Calculations on trigonal ordered Cd₀.₇₅Zn₀.₂₅Se₀.₆₂₅Te₀.₃₇₅ (space group P3m1) with r²SCAN yield a ΔEf of -0.66 eV per atom.

Calculations on Cd2Hg2STe3 (space group P3m1) with rev-vdW-DF2 yield a ΔEf of -0.33 eV per atom.

Calculations on Ag12Bi3Sn (space group P4/mmm) with HSE yield a ΔEf of 0.03 eV per atom.

Calculations on Mo5Ir (space group Amm2) with r²SCAN (remark: doubtful: it includes the strain energy of another functional's geometry) yield a ΔEf of 0.21 eV per atom.

Calculations on Na2LuScTe4 (space group P2/m) with r²SCAN yield a ΔEf of -1.46 eV per atom.

Calculations on trigonal NiAg₂Cu₃Sn₆ (space group P3m1) with PET-OMat-S (machine-learned potential) yield a ΔEf of -0.04 eV per atom.

Calculations on hexagonal SrIr₃Al₂ (space group P6/mmm) with GGA-PBEsol yield a ΔEf of -0.60 eV per atom.

Calculations on MgTi3Cu4 (space group R-3m) with r²SCAN yield a ΔEf of -0.08 eV per atom.

Calculations on cubic Co₃GaC (space group Pm3̄m) with GGA-PBEsol yield a ΔEf of -0.18 eV per atom.

Calculations on SrCaPd2Ga4Si2 (space group C2) with PET-OMAD-S (machine-learned potential) yield a ΔEf of -0.59 eV per atom.

With DFT-LDA, we obtain for trigonal In₅GaN₃As₃ (space group P3m1) (remark: doubtful: it includes the strain energy of another functional's geometry) a ΔEf of 0.16 eV per atom.

With r²SCAN, we obtain for hexagonal Sc₃YN₂ (space group P6₃/mmc) a ΔEf of -1.39 eV per atom.